Simulation summary

harmonic transition-state theory on r2SCAN+rVV10//rev-vdW-DF2 predicts that the reaction Nb(CH3)3* → Nb(CH3)2* + CH3* on Si-terminated NbSi2(10-12) (remark: the same calculation in rev-vdW-DF2 missed its lab check on barriers; the surface itself rearranges; an earlier saddle may be higher; only an estimate, as no saddle converged) has a log10 of the forward rate constant in s⁻¹ (200 °C) of 9.9, a log10 of the forward rate constant in s⁻¹ (300 °C) of 10.5 and a log10 of the forward rate constant in s⁻¹ (400 °C) of 11.0. harmonic transition-state theory on rev-vdW-DF2 predicts that the surface reaction Ta(HCl)(NH)Cl₄* → Ta(NH)Cl₄* + HCl* on the N termination of ε-phase TaN(10-11) (remark: this method missed its lab check on barriers; a lower path, on which other bonds change too, may exist; a reactant or product has no intact minimum; further bonds break past the saddle) has a log10 of the forward rate constant in s⁻¹ (200 °C) of 6.3, a log10 of the forward rate constant in s⁻¹ (300 °C) of 7.4 and a log10 of the forward rate constant in s⁻¹ (400 °C) of 8.2. harmonic transition-state theory on optB88-vdW//rev-vdW-DF2 gives the reaction MoH((CH3)3CN)2Cl* → Mo((CH3)3CN)2Cl* + H* on Mo(110) (remark: the same calculation in rev-vdW-DF2 missed its lab check on barriers; a ligand is bound by another atom than usual) a log10 of the forward rate constant in s⁻¹ (200 °C) of 7.7, a log10 of the forward rate constant in s⁻¹ (300 °C) of 8.7 and a log10 of the forward rate constant in s⁻¹ (400 °C) of 9.3. harmonic transition-state theory on RPBE//rev-vdW-DF2 predicts that splitting of chemisorbed CH₃N into adsorbed CH₃ and a nitrogen adatom on Si-terminated NiSi₂(111) has a log10 of the forward rate constant in s⁻¹ (200 °C) of -6.3, a log10 of the forward rate constant in s⁻¹ (300 °C) of -2.7, a log10 of the forward rate constant in s⁻¹ (400 °C) of -0.2 and a log10 of the backward rate constant in s⁻¹ (300 °C, per site at unit coverages) of -5.9.